| compound | functional | remark | result |
|---|---|---|---|
| P63/mmc Ho(0001) on P63mc GaN(0001)B, fit 3 | r2SCAN+rVV10 | - | shortest distance across 2.19 Å |
| 1L-SiH/1L-MoTeS | r2SCAN+rVV10 with HSE06 band edges | this method failed a lab check: barrier for holes | hole barrier from the lower sheet into the upper -0.693 eV |
| B1 LiF(100)/tetragonal Cu2CdGeSe4(001) | r2SCAN+rVV10 | - | work of separation 0.285 J/m²; shortest distance across 2.44 Å; interface dipole -0.628 eV |
| Pm-3m LuPd(111) on P63mc AlN(11-20), fit 2 | r2SCAN+rVV10 | this method failed a lab check: work of separation | work of separation 2.17 J/m² |